Crystal	Symmetry	Case	Functional	Remark	Formation energy [eV]
Pt2Si3	P63/mmc	neutral Pt vacancy, 30-atom cell, Pt-rich	DFT-r2SCAN	-	2.5
Pt$_{4}$Os	R-3m	$\mathrm{Va_{Pt}}^{0}$ defect (next to 12 Pt), 35-atom cell, Pt-rich	rev-vdW-DF2	doubtful: it includes the strain energy of another functional's geometry	1.1
SnGaPt$_{6}$	P4/mmm	$\mathrm{Va_{Sn}}^{0}$ defect, 32-atom cell, from the pure elements	DFT-PBEsol	doubtful: it includes the strain energy of another functional's geometry	3.1
Ti2InN	P63/mmc	neutral N vacancy, 32-atom cell, from the pure elements	DFT (LDA)	-	5.5
marcasite iron disulfide	Pnnm	$\mathrm{Va_{Fe}}^{0}$ defect, 24-atom cell, Fe-rich	WC	doubtful: it includes the strain energy of another functional's geometry	3.2
AlBN$_{2}$	P3m1	$\mathrm{O_{i}}^{0}$ defect, under -1.6% of biaxial strain in the (0001) plane, 36-atom cell, from the pure elements	MACE-MPA-0 (machine-learned potential)	-	0.5
ordered Sc$_{0.5}$Ga$_{0.25}$Al$_{0.25}$N	R3m	$\mathrm{Va_{N}}^{0}$ defect (next to 3 Al and 3 Ga), 32-atom cell, from the pure elements	PET-OMAD-S (machine-learned potential)	-	2.6
BiBa$_{2}$SbO$_{4}$Cl$_{2}$	Amm2	$\mathrm{Va_{Cl}}^{0}$ defect (21-fold site), 30-atom cell, from the pure elements	DFT-PBE	-	4.1
In5P4As	Cm	neutral In vacancy (site 4 of 5), 30-atom cell, from the pure elements	DFT-r2SCAN	-	4.9
NbS2Cl2	C2/m	neutral Nb interstitial, 30-atom cell, from the pure elements	DFT (LDA)	doubtful: it includes the strain energy of another functional's geometry	0.0
GaIn$_{2}$Sb$_{3}$	P3m1	$\mathrm{Va_{Sb}}^{0}$ defect (next to 4 In), 24-atom cell, from the pure elements	PET-MAD-S 1.6 (machine-learned potential)	-	2.6
Ag$_{3}$Li$_{3}$Cl$_{5}$Br	P3m1	$\mathrm{Va_{Ag}}^{0}$ defect (site 2 of 3), 36-atom cell, from the pure elements	PBE+D3	doubtful: it includes the strain energy of another functional's geometry	0.8
wurtzite cadmium sulfide	P6$_{3}$mc	$\mathrm{Va_{S}}^{0}$ defect, 36-atom cell, S-rich	PET-OMat-S (machine-learned potential)	-	2.7
ordered Hf$_{0.8}$Zr$_{0.2}$N	I4/m	$\mathrm{Va_{N}}^{0}$ defect (next to 5 Hf and 1 Zr), 30-atom cell, from the pure elements	DFT-r2SCAN	-	3.6
NiPtS$_{2}$	R3m	$\mathrm{Ni_{S}}^{0}$ defect (next to 3 Ni), 28-atom cell, from the pure elements	rev-vdW-DF2	-	2.2
ordered Si$_{0.5}$Ge$_{0.375}$Sn$_{0.125}$	R3m	$\mathrm{Va_{Si}}^{0}$ defect (site 3 of 4), 32-atom cell, from the pure elements	SevenNet-l3i5 (machine-learned potential)	-	0.7
WMoSe4	Pmma	neutral Se vacancy (next to 2 Mo and 1 W), 24-atom cell, from the pure elements	rVV10	-	2.9
MoW$_{2}$TaS$_{8}$	P-6m2	$\mathrm{Va_{S}}^{0}$ defect (site 3 of 4), 36-atom cell, from the pure elements	DFT (LDA)	doubtful: it includes the strain energy of another functional's geometry	4.1
Ta$_{2}$CN	P3m1	$\mathrm{Va_{N}}^{0}$ defect, 36-atom cell, from the pure elements	DFT-PBE	-	1.9
PtSnHfSe$_{6}$	P3m1	$\mathrm{Va_{Sn}}^{0}$ defect, 36-atom cell, from the pure elements	r2SCAN+D3(BJ)	-	4.5
Sn$_{3}$TiO$_{8}$	C222	$\mathrm{Ti_{Sn}}^{0}$ defect (site 1 of 2), 36-atom cell, from the pure elements	DFT-PBE	-	-4.1
CaCl2-type germanium dioxide	-	$\mathrm{Va_{Ge}}^{0}$ defect, under -1% of biaxial strain in the (100) plane, 24-atom cell, Ge-rich	MACE-MPA-0 (machine-learned potential)	-	10.6
ordered Si$_{0.25}$Ge$_{0.75}$O$_{2}$	C2	$\mathrm{Va_{O}}^{0}$ defect (site 3 of 4), 24-atom cell, from the pure elements	PBE+D3(BJ)	-	2.8
rutile magnesium fluoride	-	$\mathrm{Va_{Mg}}^{0}$ defect, under +1.5% of biaxial strain in the (001) plane, 24-atom cell, F-rich	SevenNet-0 (machine-learned potential)	-	1.7